Calculations on the carbon–titanium complex (C(O)–Ti(Zr)) in m-zirconia (charge +1, spin 1/2, on the O site with 3 Zr at a mean 2.09 Å, about C1 symmetry, nucleus: Zr with 6 O at 2.04 to 2.28 Å and 1 C at 2.69 Å, 2.69 Å from the atom with the most spin) with DD-PBE0 on HSE06 geometries (remark: not checked against measurements; this charge is never the stable one) yield a ⁹¹Zr nuclear quadrupole coupling constant (NQCC) of -51.9 MHz.

With r²SCAN, we obtain for interstitial H in amorphous In-Ga-Zn oxide (In:Ga:Zn = 1:1:2) (162-atom sample no. 1, Fermi level at the conduction band minimum, against ½H2) (remark: a learned potential made the glass; the activation energy is too high, to judge by measurements) a ΔEf(min) + ΔEm(long-range) for charge state +1 of 0.04 eV.

With LAK on r2SCAN geometries, we obtain for Te-substituted BP (F-43m, P-site dopant fraction 3.12%, dopant concentration 1.3×10²¹ cm⁻³) (neutral dopants in a periodic supercell, undoped r2SCAN lattice parameters, without SOC) (remark: not checked against measurements) an εF − εc of 0.292 eV.

With PBE0-D3(BJ)/SMD//B3LYP-D4, we obtain for the Ge(GeH3)2(OH)-GeH3 germanium cluster model with its Ge-Ge bond oxidized by H2O2 and HCl in aqueous solution (3 more explicit waters, c(etchant) = 1 mol/L, etchant preassembled, oxidation in one step) (remark: this method missed its lab check) a reactant-complex free energy at 25 °C, referenced to the free reactants of -1.5 kJ/mol, a Gibbs energy of the transition state relative to the separated reactants (2 Ge-O bonds form, Ge-Ge breaks and O-O breaks, 25 °C) of 127.3 kJ/mol and a free energy of the product complex with respect to the isolated reactants at 25 °C of -351.4 kJ/mol.

Calculations on the band of the symmetric Rh-N stretch of N bonded to two C and two Rh (mixed with the motion of the slab's own bonds; one mode per cell) at the reacting site before the step NMe2* + H* → HNMe2 (earlier: HNMe2 dissociates at a bond to H) on bare Rh(111) surface (in-plane cell area of 1.0 nm²) with r2SCAN+rVV10 (remark: such values missed their lab check in r2SCAN+rVV10) yield a band position (harmonic approximation) of 319 1/cm and a harmonic band position after H → D exchange of 295 1/cm.

Calculations on the reaction Ni(Me-amd)2* → Ni(CH3NC(CH3)NCH2)(Me-amd)* + H* on Al/Ni-terminated NiAl(110) precovered with 5.5 C2H5 per nm² (1.64 nm² cell, Me-amd: N,N'-dimethylacetamidinate) with harmonic transition-state theory on rev-vdW-DF2 (remark: this method missed its lab check on clean surfaces' barriers; the layer rearranges into a lower form than its reference; the barrier may be far too high, as the path may not begin at the reactant's lowest pose; counts from the reactant's rearranged layer; the top may be too high, as its layer is in a higher form than the reactant's; the search may have missed a lower arrangement of the layer; getting through the layer probably has a higher barrier; may be too fast, as any rise to the separated fragments isn't counted) yield a 200 °C forward rate constant, log10(k/s⁻¹) of -9.2, a 300 °C forward rate constant, log10(k/s⁻¹) of -6.2 and a 400 °C forward rate constant, log10(k/s⁻¹) of -4.0.

With dielectric-dependent range-separated hybrid r2SCAN, we obtain for a single-atom Al adsorbate on free-standing puckered GeSe monolayer a most positive stable charge state of 1 e and a lower limit of the stable charge-state range of -1 e.

With r2SCAN on HSE06 geometries, we obtain for Ca on Ga's site next to Mn on Ga's site in wurtzite GaN (P63mc) (charge +1, spin 1, about Cs symmetry) a summed spin population Σρ(Ca) of 0.01 electrons, a summed spin population Σρ(Ga) of 0.11 electrons, a summed spin population Σρ(Mn) of 1.91 electrons and a summed spin population Σρ(N) of -0.02 electrons.

With harmonic transition-state theory on RPBE//rev-vdW-DF2, we obtain for the surface dissociation step CHCHCHCHCH* + * → CHCHCHCHC* + H* on Al/Ru-terminated RuAl(110) a 200 °C forward rate constant, log10(k/s⁻¹) of 13.0, a 300 °C forward rate constant, log10(k/s⁻¹) of 13.1, a 400 °C forward rate constant, log10(k/s⁻¹) of 13.1 and a log10(k_rev/s⁻¹) at 300 °C, per site at unit coverages of 4.9.

With r2SCAN+rVV10//rev-vdW-DF2, we obtain for the reaction Ni(tmeda)Cl2(g) → Ni(s) + tmeda(g) + Cl2(g) (tmeda: tetramethylethylenediamine) (remark: this method missed its lab check, putting depositions too far uphill) a ΔE_rxn (electronic) of 3.33 eV, a free energy change of the reaction at 200 °C, 1 bar of each gas of 2.39 eV, a free energy change of the reaction at 300 °C, 1 bar of each gas of 2.22 eV and a free energy change of the reaction at 400 °C, 1 bar of each gas of 2.05 eV.

With HSE06 on r2SCAN geometries, we obtain for an O atom (bonded to 3 In; 2.90 Å from the defect) at an O vacancy with one H 2.7 Å away (charge -1; as H on metal; the missing O was bonded to 3 In; the metals nearest to the vacant site are Ga at 1.6 Å, In at 2.1 Å, In at 2.1 Å, In at 2.2 Å and In at 3.9 Å) in amorphous mixed oxide of indium, gallium and zinc in the atomic proportions 10:1:1 (remark: such values missed their lab check; a learned potential made the glass; it may ionize in a larger cell; metals trap two of the electrons, and in HSE06 such forms are almost never as stable as charge +1) a ¹⁷O C_Q of 4.60 MHz.

With r2SCAN+rVV10, we obtain for a single Au atom adsorbed at the B step edge (triangular microfacet) of Ag(111) (remark: this method missed its lab check on metal adatoms) an adsorption energy of the adatom attached to the step from the lower terrace, free-atom reference (negative = bound) of -3.768 eV.

Calculations on an interstitial arsenic atom in MgO (magnesium oxide) (q = -1, no scattering by free electrons or holes) with r2SCAN + T-matrix and Boltzmann transport (remark: this method missed its lab check on dopants that give free carriers; the defect's scattering is probably a little low) yield a lattice contribution to the thermal conductivity at room temperature with 1 × 10¹⁷ defects per cm³ of 53.7 W m⁻¹ K⁻¹, a κL at room temperature with 1 × 10¹⁸ defects/cm³ of 53.0 W m⁻¹ K⁻¹, a phonon contribution to the thermal conductivity at room temperature with 1 × 10¹⁹ defects per cm³ of 47.9 W m⁻¹ K⁻¹, a phononic thermal conductivity at room temperature with 1 × 10²⁰ defects per cubic centimeter of 28.5 W m⁻¹ K⁻¹ and a lattice thermal conductivity at room temperature for a defect concentration of 1 × 10²¹ cm⁻³ of 9.54 W m⁻¹ K⁻¹.

With DD-r2SCAN, we obtain for the bismuth–tellurium complex (Bi(Si)–Te(Si)) in Si (silicon) (net magnetization 1 μB (q = +2), 0 μB (q = +1)) (remark: one charge is never the lowest (negative U); it has rearranged away from the named sites; the pair isn't bound at some charges; such barriers missed their lab check, and real ones can be far lower) a classical barrier for hole capture at charge state +1 (configuration-coordinate diagram) of 0.08 eV and a Marcus-theory energy barrier to hole capture, initial charge +1 of 0.06 eV.

With optB88-vdW//rev-vdW-DF2, we obtain for MoBr4 on the Si-terminated (110) surface of Mo3Si precovered with 7.4 Cl/nm² (in-plane cell area 1.35 nm²) (remark: the same calculation in rev-vdW-DF2 missed its lab check on clean surfaces; the layer rearranges into a higher form than its reference, and a lower one may exist; it may split as it lands; it binds differently on the clean surface) a change in adsorption energy relative to the clean surface (positive = weaker binding) of 2.49 eV.

With ωB97M-V/C-PCM//B3LYP-D4 with no outer waters, we obtain for the aqueous equilibrium [Y(C2O4)(H2O)7]⁺ + C2O4²⁻ ⇌ [Y(C2O4)2(H2O)4]⁻ + 3 H2O (ligand, in any protonation state: oxalate) (remark: the same calculation in ωB97M-V/SMD missed its lab check) a log10 K_assoc at T = 25 °C of 21.4.